DFT results

r²SCAN, from the optical spectrum gives AgMg<sub>2</sub>Ca (Pnma) an intraband plasma frequency of 3.43 eV.